Simulation summary

phenacite-type Ge₃N₄ was studied in DFT (r2SCAN), where its V/N equals 12.3 Å^3/atom.

V3As2Se3 (space group P1) was studied in HSE06+D3, where its theoretical bandgap equals 0.76 eV.

The (110) surface plane of triclinic MgCdAs₈ (space group P-1, no. 2) was studied in r2SCAN+rVV10, where its E_surf equals 0.68 J m⁻².

monoclinic Ni₇Fe₁₀O₂₄ (space group C2/m, no. 12) was studied in DFT (r2SCAN), where its incompressibility equals 188 GPa.

orthorhombic TiMnSi (space group Pnma, no. 62) was studied in the RPA on formation and cohesion (on r2SCAN's orbitals) (remark: from hcp Ti and α-Mn), where its formation energy E_f at the RPA level equals -0.58 eV/atom.

cubic Ir₄Ge₃ (space group I-43d, no. 220) was studied in DFT (r2SCAN), where its mass density equals 13.96 g/cm^3, its E_compound − E_competing phases equals 485 meV atom⁻¹, its cohesive energy E_c equals 5.54 eV/atom and its Fermi-level density of states equals 0.70 per eV per atom.

Within DFT (r2SCAN), monoclinic Cu₃InO₆ (space group P2₁/c, no. 14) is found to have a theoretical direct band gap of 0.94 eV.

triclinic ZnGe₂(NH₃)₂(CH₃)₂SeS₃ (space group P1, no. 1) was studied in hybrid DFT (HSE06), where its V/N equals 19.3 Å^3/atom.

Within r2SCAN+rVV10, monoclinic Ru₂O₃(SO₃) (space group P2₁, no. 4) is found to have a mass density of 5.20 g/cm^3, an E_compound − E_competing phases of 129 meV atom⁻¹, a cohesive energy E_c of 4.83 eV/atom and a Fermi-level density of states of 0.35 per eV per atom.

Within DFT (r2SCAN), orthorhombic Ta₃Si (space group Cmcm, no. 63) is found to have an E_form of -0.30 eV/atom. Experiment gives Ta3Si (P42/n) a formation enthalpy of -37 kcal/mol (298 K).

monoclinic Ba₃GaTiN₄ (space group C2/c, no. 15) was studied in DFT (r2SCAN), where its E_form equals -1.05 eV/atom.

Within r2SCAN+rVV10, monoclinic K₅Ti₆Te₁₂ (space group Cm, no. 8) is found to have a mass density of 4.78 g/cm^3, an E_compound − E_competing phases of 17 meV atom⁻¹, a cohesive energy E_c of 3.80 eV/atom and a Fermi-level density of states of 0.19 per eV per atom.

Within DFT (r2SCAN), rhombohedral Zr₂Ta₃W (space group R-3m, no. 166) is found to have a mass density of 12.73 g/cm^3, an E_compound − E_competing phases of 46 meV atom⁻¹, a cohesive energy E_c of 7.20 eV/atom and a Fermi-level density of states of 1.48 per eV per atom.

Within HSE06, with r2SCAN's spin-orbit correction, tetragonal Ba₄Sb₂Te (space group I-42d, no. 122) (light: 638, lifetime: 1, gap: HSE06, bands: semilocal) is found to have a theoretical cell absorber E_g of 1.41 eV.

Within DFT (r2SCAN), orthorhombic CrWN₂ (space group Amm2, no. 38) (remark: with spin-orbit coupling) is found to have an E_compound − E_competing phases of 51 meV atom⁻¹.

tetragonal HfMn₄P₂ (space group P4₂/mnm, no. 136) was studied in DFT (r2SCAN), where its largest atom-resolved magnetic moment equals 2.28 Bohr magnetons, its magnetisation μ_0M equals 0.00 T, its unsigned degree of spin polarisation at E_F equals 0.00 % and its energy of the lowest non-ferromagnetic order relative to the ferromagnetic state equals -97 meV per magnetic atom.

Within DFT (r2SCAN), Zr3MnCuAs4 (space group P63mc) is found to have a V/N of 19.1 Å^3/atom.

orthorhombic NaCoH₄ (space group Cmcm, no. 63) was studied in DFT (r2SCAN), where its shear elastic modulus equals 32 GPa and its tensile modulus equals 78 GPa.

Within r2SCAN+rVV10, tetragonal InNbRuS₅ (space group I-4, no. 82) is found to have an E_form of -0.85 eV/atom.

Within r2SCAN+U, orthorhombic Li₂CoO₂ (space group Ibca, no. 73) (element: Li) is found to have a mean Li–host binding energy of 3.34 eV, an average potential vs. Li metal for complete Li removal of 3.34 V, a volume expansion on Li insertion, relative to the empty host of 6.0 %, an E_hull of the fully Li-depleted phase (that phase excluded from the hull) of 379 meV atom⁻¹ and a gravimetric energy density as a cathode for Li-ion batteries of 1708 Wh/kg.

hexagonal ZnWN₂ (space group P6₃mc, no. 186) was studied in hybrid DFT (HSE06), where its theoretical bandgap equals 0.39 eV.

Within DFT (r2SCAN), tetragonal Fe₇Ni₂Al (space group P4/mmm, no. 123) is found to have a V/N of 11.7 Å^3/atom.

Within r2SCAN+rVV10, NaHgAs (space group P63mc) is found to have a magnetization M of 0.00 μB per atom.

Within derived from DFT (r2SCAN), monoclinic K₁₀MgSc₈GeS₂₀ (space group P2, no. 3) is found to have a r²SCAN bandgap before the G₀W₀ correction of 1.33 eV.

Ca5Nb3O12 (space group P-1) was studied in DFT (r2SCAN), where its theoretical bandgap equals 0.26 eV.

Within DFT (r2SCAN), LuReN3 (space group Pnma) is found to have an incompressibility of 279 GPa.

Within DFT (r2SCAN), orthorhombic SrIn₂GeO₆ (space group Ibca, no. 73) is found to have a V/N of 13.4 Å^3/atom.

Li3Fe2IrAs3 (space group Pmmn) (double counting: fixed, bands: r2scan, kelvin: 600) was studied in r2SCAN+DMFT at 600 K with a fixed double counting, paramagnetic, where its charge gap of the paramagnetic DMFT solution equals 0.0 eV, its largest persistent on-site moment along one axis in the paramagnetic DMFT solution equals 1.03 Bohr magnetons and its largest instantaneous local magnetic moment along one axis from DMFT equals 2.05 Bohr magnetons.

The (001) surface plane of monoclinic BiFeMoSbO₇ (space group Cc, no. 9) was studied in r2SCAN+rVV10 (remark: may be polar), where its E_surf equals 0.76 J m⁻².

monoclinic Nb₃Ge₅ (space group P2₁/c, no. 14) was studied in DFT (r2SCAN), where its mass density equals 8.08 g/cm^3, its E_compound − E_competing phases equals 50 meV atom⁻¹, its cohesive energy E_c equals 5.15 eV/atom and its Fermi-level density of states equals 0.34 per eV per atom.

Within r2SCAN+U, Fe2GaVO6 (space group P1) (remark: the magnetic order is undecided) is found to have a magnetization M of 0.00 μB per atom.

monoclinic Cu₄Ti₃O₈ (space group P2/m, no. 10) (reaction: anode_Li) was studied in the RPA on a reaction (on r2SCAN's orbitals, with some energies from r2SCAN) (remark: from its rivals), where its RPA-calculated mean Li half-cell voltage on discharge to 0.05 V equals 1.12 V.